Simulation summary

Cd₂PtPd (P4/mmm) / r²SCAN / ΔEf -0.43 eV per atom
Ta₂O₃Cl₄ (Pnma) / r²SCAN / ΔEf -2.31 eV per atom
ilmenite-type SnZnO₃ (R3̄) / r²SCAN / ΔEf -1.72 eV per atom
FeNbB₃ (Cmcm) / GGA-PBEsol / ΔEf -0.66 eV per atom
LiSiC2 (P-3m1) / r²SCAN / ΔEf 0.23 eV per atom
La₂C₂I (C2/c) / r²SCAN / ΔEf -0.87 eV per atom
La₂Sr₂N₃H (R3̄m) / HSE / ΔEf -0.98 eV per atom
Al₃PS₃ (Cm) / optB86b-vdW / ΔEf -0.98 eV per atom